Crystal, Space group, System, Theory, Average DOS within approximately ±0.4 eV of the Fermi level [states/eV per atom]
Ba5Ag, P4/mmm, "substitutional Mg on the Ag site (MgAg), on 1 of 4 sublattice sites", GGA-PBEsol, 1.417